Formula  Symmetry  Case  Functional  Lowest optical phonon at the zone centre (negative if imaginary) [cm⁻¹]
Ni-Ru compound NiRu  #123  -  MACE-MPA-0 (machine-learned potential)  157.2
gamma-CuTi  -  P = 2 GPa  EAM (force field)  171.8
TiTaAl2  P4/mmm  -  DFT-PBE  128.6
double perovskite Cs2AgInF6  Fm-3m  -  MACE-MPA-0 (machine-learned potential)  47.61
Mg-Al compound MgAl2  #227  -  MEAM (force field)  128.1
BaSrTi2O6  P4mm  +2.4% uniaxial strain along [100], other dimensions held  PET-OMAD-S (machine-learned potential)  -209.3
manganese rhodium antimonide (MnRhSb6)  #12  -  PET-OMat-S (machine-learned potential)  60.51
HfZrTa2Si4  Pmmm  -  PET-MAD-S 1.6 (machine-learned potential)  -81.42